Simulation summary

Ca(OH)2 (space group P-3m1), scheme: MBD-FI, parts: layers by HSE06+MBD-FI (on r²SCAN+rVV10's structures) => HSE06+MBD-FI exfoliation energy 34.8 meV Å⁻²
VTeO$_{4}$F (space group P2$_{1}$), scheme: MBD-FI, parts: layers by HSE06+MBD-FI (on r²SCAN+rVV10's structures) => HSE06+MBD-FI exfoliation energy 21.5 meV Å⁻²